First-principles data

compound	symmetry	system	functional	remark	result
ZnCdGeO3	P4mm	-	r²SCAN+rVV10	-	atomic volume 14 Å³ per atom
rhombohedral InLiPI	R3m	-	DFT-PBE	-	harmonic average of the effective mass of holes over crystal directions 0.314 m_e
orthorhombic Nb3HfSi4	Pmmm	at 12 GPa	DFT-PBEsol	-	density of states within about 0.2 eV of the Fermi energy 0.472 states/eV per atom
monoclinic ordered InTe0.5Se0.5	Cm	-	PBE+D3	doubtful: the gap is so narrow that the bands may be crossed or inverted	computed band gap 0.1 eV
zinc aluminum telluride	-	free-standing 2D crystal	HSEsol	-	computed band gap 0.0 eV
half-Heusler NiScSb	-	-	DFT-r2SCAN	-	harmonic average of the effective mass of holes over crystal directions 0.310 m_e
orthorhombic Zr2PbCaO6	Pmm2	-	DFT-PBEsol	doubtful	electron effective mass 0.90 m_e
TlBi2	P6/mmm	-	revPBE	-	atomic volume 33 Å³ per atom